First-principles data

crystal, symmetry, theory, result
K₂CdTe₂, #72, r2SCAN+rVV10, mass per unit volume 3.95 g cm⁻³; energy above the convex hull of competing phases -25 meV/atom; cohesive energy of the solid 2.65 eV per atom
CuAg₉, #123, r2SCAN, calculated VBM–CBM gap 0.00 eV